DFT (PBEsol) run on Cs3Zn4Sb5O18 (P321), compare: mixture finished: volume in PBEsol = 17.52 Å³ per atom, formation energy in PBEsol = -1.542 eV per atom
r2SCAN meta-GGA run on Mg2Cd3Te5 (R3m) finished: density = 4.90 g/cm³, energy above competing phases = 0 meV/atom, cohesive energy = 2.56 eV/atom
r2SCAN+U run on CoO (P63/mmc) finished: energy above competing phases = 23 meV/atom
HSEsol run on Ba3Bi2Si3O12 (P-1) finished: computed least direct gap = 4.44 eV, computed band gap with spin-orbit coupling = 4.23 eV, density = 5.74 g/cm³, energy above competing phases = 25 meV/atom